Formula	Space group	Theory	Elastic constant (C11) [GPa]	Elastic constant (C12) [GPa]	Elastic constant (C44) [GPa]
Ba4AgBi3O12	Im-3m	r2SCAN	206	71.8	51.6